We ran rev-vdW-DF2 on NbBr5 adsorbed on the Si-terminated NbSi2(10-12) surface pre-covered by 5.2 I nm⁻² (slab area 1.53 × 10⁻¹⁴ cm² per cell) (remark: this method missed its lab check on clean surfaces; an adsorbed state may be short-lived) and found that its surface binding energy of the adsorbate, E_b (negative if bound) is -0.89 eV.
We ran rev-vdW-DF2 on CH3CH2OH* on Cl-precovered Mo(110), 8.9 Cl nm⁻² (slab area 1.12 × 10⁻¹⁴ cm² per cell) (remark: this method missed its lab check on clean surfaces) and found that its surface binding energy of the adsorbate, E_b (negative if bound) is -0.26 eV.
When Hf(NMe2)4 adsorbed on fluorinated anatase TiO2(001), with 4.7 terminal F per nm² (intact molecule, surface coverage 0.78 nm^-2) is calculated with r2SCAN+rVV10 (remark: not checked against measurements; the real surface's reconstruction is left out; at best metastable, as a reacted form is lower in r2SCAN+rVV10), the adsorption energy, negative when adsorption is favourable is -3.09 eV.
When Si3H8 adsorbed on Ru/Si-terminated CsCl-type RuSi(110) precovered with 3.1 PF3 per nm² (0.97 nm² cell) is calculated with optB88-vdW//rev-vdW-DF2 (remark: the same calculation in rev-vdW-DF2 missed its lab check on clean surfaces; an adsorbate has partly split; it may split as it lands), the surface binding energy of the adsorbate, E_b (negative if bound) is -2.10 eV and the coverage-induced change in adsorption energy from the clean surface (positive if weaker) is 1.38 eV.
When CH3 adsorbed on Al/Cu-terminated θ-CuAl2(101) is calculated with RPBE//rev-vdW-DF2 (remark: the same calculation in rev-vdW-DF2 missed its lab check), the surface binding energy of the adsorbate, E_b (negative if bound) is -1.79 eV and the formation energy relative to CH4(g) and H2(g) is 0.58 eV.
We ran r2SCAN+rVV10//rev-vdW-DF2 on the CH3NC(CH3)NCH2 adsorbate on the Al/Ru-terminated RuAl(110) facet (remark: the same calculation in rev-vdW-DF2 missed its lab check; the slab's lower magnetic state isn't used) and found that its surface binding energy of the adsorbate, E_b (negative if bound) is -3.53 eV and its formation energy referenced to gas-phase CH4, NH3 and H2 is 3.39 eV.
When atomic I adsorbed on Ni-terminated δ-Ni2Si(100) (axes b < a < c) precovered with 22.9 Ni per nm² (slab area 1.05 × 10⁻¹⁴ cm² per cell) is calculated with rev-vdW-DF2 (remark: this method missed its lab check on clean surfaces), the surface binding energy of the adsorbate, E_b (negative if bound) is -3.31 eV and the coverage-induced change in adsorption energy from the clean surface (positive if weaker) is -0.19 eV.
We ran RPBE//rev-vdW-DF2 on Ru(cod)(CO)3 adsorbed on Ru(0001) precovered with 1.3 cod per nm² (1.59 nm² cell, cod: 1,5-cyclooctadiene) (remark: the same calculation in rev-vdW-DF2 missed its lab check on clean surfaces; an adsorbed state may be short-lived) and found that its surface binding energy of the adsorbate, E_b (negative if bound) is -1.00 eV.
We ran rev-vdW-DF2 on Ti(OiPr)4 adsorbed on bare TiN(111), ending in Ti (intact molecule, surface coverage 0.68 nm^-2) (remark: the same calculation in r2SCAN+rVV10 missed its lab check; may include a change of the slab's magnetic state; at best metastable, as a reacted form is lower in r2SCAN+rVV10) and found that its adsorption energy, negative when adsorption is favourable is -4.12 eV.
When Cl2 adsorbate on a fluorinated m-ZrO2(-111) slab, 18.0 F atoms/nm² (intact molecule, surface coverage 0.75 nm^-2) is calculated with HSE06-D3//r2SCAN+rVV10 (remark: not checked against measurements; the surface is metastable, as it has a lower form), the adsorption energy, negative when adsorption is favourable is -0.38 eV.
When CH3 on Rh(100) is calculated with RPBE//rev-vdW-DF2 (remark: the same calculation in rev-vdW-DF2 missed its lab check), the surface binding energy of the adsorbate, E_b (negative if bound) is -1.59 eV and the formation energy relative to CH4(g) and H2(g) is 0.78 eV.
We ran RPBE-D3//r2SCAN+rVV10 on O3 adsorbed on α-quartz SiO2(10-10) with 7.6 vicinal silanols per nm² (coverage 0.76 per nm², intact) (remark: the same calculation in r2SCAN+rVV10 missed its lab check) and found that its adsorption energy, negative when adsorption is favourable is -0.15 eV.
We ran rev-vdW-DF2 on CH3CH2OH adsorbed on Ir(111) precovered with 3.1 acac per nm² (1.61 nm² cell, acac: acetylacetonate) (remark: this method missed its lab check on clean surfaces; the layer has a lower arrangement that the search missed; the search may have missed a lower arrangement of the layer) and found that its surface binding energy of the adsorbate, E_b (negative if bound) is -0.49 eV.
When Al(C2H5)3 adsorbate on NiAl(100), Al-terminated is calculated with rev-vdW-DF2 (remark: this method missed its lab check; some starts fell apart, so it may be short-lived), the surface binding energy of the adsorbate, E_b (negative if bound) is -1.50 eV and the formation energy, ΔE_form, using solid Al, CH4 gas and H2 gas as references is 2.90 eV.
When SiH3Cl adsorbed on Si-terminated tetragonal WSi2(112) precovered with 16.9 F per nm² (1.24 nm² cell) is calculated with RPBE//rev-vdW-DF2 (remark: the same calculation in rev-vdW-DF2 missed its lab check on clean surfaces; the surface itself rearranges; the layer has a lower arrangement that the search missed; may include a further rebuilding of the surface), the surface binding energy of the adsorbate, E_b (negative if bound) is 0.12 eV and the coverage-induced change in adsorption energy from the clean surface (positive if weaker) is -0.02 eV.
We ran r2SCAN+rVV10 on GeH4 on a Si0.5Ge0.5(100) slab with Si-bound OH and Ge-bound H on each dimer, on alternating sides of the row (intact molecule, surface coverage 0.82 nm^-2) (remark: not checked against measurements; one random arrangement of the alloy) and found that its adsorption energy, negative when adsorption is favourable is -0.27 eV.